Computed values

TPSS predicts that PdIrSi (space group P4/nmm) (remark: doubtful: it includes the strain energy of another functional's geometry) has a formation energy of -0.4 eV/atom.
HSE06+D3(BJ) predicts that C$_{10}$H$_4$Br$_2$N$_4$S$_4$ (space group P2$_1$/c) (at 4 GPa) has a calculated band gap of 1.9 eV.
r2SCAN gives Ir$_7$Ni (space group I4/mmm) an elastic constant C33 of 561.7 GPa, an elastic constant C44 of 227.4 GPa, a Poisson's ratio (Hill average) of 0.264, a longitudinal speed of sound in a polycrystal of 5.422 km/s, a transverse speed of sound in a polycrystal of 3.070 km/s and an elastic Debye temperature of 423.4 K.
r2SCAN gives Cu$_3$AsTe$_4$ (space group Pmn2$_1$) (-1.5% biaxial strain in the (001) plane) a longest distance from Te to its first shell of neighbours of 2.706 Å and a strain normal to the (001) plane of 1.085 %.
r²SCAN+D3(BJ)-ATM gives Cu$_2$AgScF$_8$ (space group I-4) (+2.4% biaxial strain in the (001) plane) a largest spin moment on one atom of 0.767 μB, an energy relative to the unstrained cell of 6.928 meV/atom and a mean in-plane stress, positive in tension of 3.839 GPa.
MACE-MPA-0 (machine-learned potential) predicts that Pb3ZrTiRuO9 (space group Amm2) (+1.2% biaxial strain in the (100) plane) has an energy relative to the unstrained cell of 1.825 meV/atom and a mean in-plane stress, positive in tension of 1.718 GPa.
LDA predicts that cubic perovskite TiPbO$_3$ has a median energy of the optical transitions of 4.978 eV.
MGGAC gives ZrICl (space group C2/m) a calculated band gap of 0.8 eV.